## hexagonal Ti₄C₃Cl (space group P6₃/mmc)
r2SCAN results
elastic shear modulus: 97 GPa
E: 243 GPa

## cubic Na₂Sn₂(SO₄)₃ (space group I2₁3)
PBEsol results
elastic shear modulus: 20 GPa
E: 50 GPa

## triclinic TcTe₇S₄O₂₇F (space group P1)
r2SCAN+rVV10 results
elastic shear modulus: 19 GPa
E: 48 GPa

## CsSbSe2 (space group P21/c)
r2SCAN results
elastic shear modulus: 6 GPa
E: 16 GPa

## hexagonal Ti₃Nb₂Au₃C₄ (space group P6₃/mmc)
PBEsol results
elastic shear modulus: 96 GPa
E: 251 GPa

## orthorhombic Ca₅Lu₂O₈ (space group Immm)
r2SCAN results
elastic shear modulus: 77 GPa
E: 189 GPa

## hexagonal Mg₄Zn₂As₂Te₃ (space group P6₃/mmc)
r2SCAN+rVV10 results
elastic shear modulus: 30 GPa
E: 77 GPa

## monoclinic SbS (space group C2/c)
PBEsol results
elastic shear modulus: 7 GPa
E: 17 GPa

## monoclinic Be₂GeSiBN₅ (space group C2)
r2SCAN results
elastic shear modulus: 194 GPa
E: 461 GPa

## Lu2CuO4 (space group I4/mmm)
r2SCAN+U results
elastic shear modulus: 63 GPa
E: 168 GPa

## orthorhombic Tc₃C₂ (space group Cmcm)
r2SCAN results
elastic shear modulus: 138 GPa
E: 357 GPa

## InGaAl2N4 (space group I-42m)
r2SCAN results
elastic shear modulus: 101 GPa
E: 258 GPa

## Re9Al8Si10 (space group P4/nmm)
r2SCAN results
elastic shear modulus: 172 GPa
E: 411 GPa

## hexagonal WTeSe (space group P6̄m2)
r2SCAN+rVV10 results
elastic shear modulus: 36 GPa
E: 85 GPa

## orthorhombic BaSc₈As₄Se₆ (space group Cmcm)
r2SCAN results
elastic shear modulus: 47 GPa
E: 117 GPa

## cubic TiVMnFe (space group F4̄3m)
r2SCAN results
elastic shear modulus: 59 GPa
E: 144 GPa

## orthorhombic YAl₃C₃ (space group Pnma)
r2SCAN+rVV10 results
elastic shear modulus: 145 GPa
E: 339 GPa

## monoclinic Y₅SiTe₄ (space group C2/m)
r2SCAN+rVV10 results
elastic shear modulus: 38 GPa
E: 95 GPa

## orthorhombic CuGa₂O₃(OH) (space group Pmn2₁)
r2SCAN+D4 results
elastic shear modulus: 59 GPa
E: 156 GPa

## NaSr2BiTe (space group P4/nmm)
r2SCAN+rVV10 results
elastic shear modulus: 21 GPa
E: 52 GPa

## PtCu8 (space group P-1)
r2SCAN results
elastic shear modulus: 55 GPa
E: 149 GPa

## tetragonal RhNb₂O₆ (space group P4₂/mnm)
r2SCAN results
elastic shear modulus: 85 GPa
E: 226 GPa

## orthorhombic Ca₂NiCu₂ (space group Immm)
r2SCAN results
elastic shear modulus: 25 GPa
E: 66 GPa

## monoclinic MnIn₂Ga₈HfF₃₆ (space group C2)
r2SCAN results
elastic shear modulus: 34 GPa
E: 72 GPa

## WRu2Os (space group Ama2)
r2SCAN results
elastic shear modulus: 191 GPa
E: 486 GPa

## triclinic Na₃CuNb₂Sb₂O₁₂ (space group P1̄)
r2SCAN results
elastic shear modulus: 38 GPa
E: 100 GPa

## tetragonal HgInAlS₄ (space group I4̄)
r2SCAN results
elastic shear modulus: 20 GPa
E: 50 GPa

## YbTi8O6 (space group P2/m)
r2SCAN results
elastic shear modulus: 111 GPa
E: 272 GPa

## trigonal RhZr₂Te₆ (space group P3̄m1)
r2SCAN results
elastic shear modulus: 16 GPa
E: 39 GPa

## monoclinic CaMgHf₂N₄ (space group P2/c)
r2SCAN results
elastic shear modulus: 144 GPa
E: 346 GPa

## Sc3BO2 (space group P63/mmc)
r2SCAN results
elastic shear modulus: 85 GPa
E: 217 GPa

## tetragonal Al₂BiSb (space group I4̄2d)
r2SCAN results
elastic shear modulus: 29 GPa
E: 74 GPa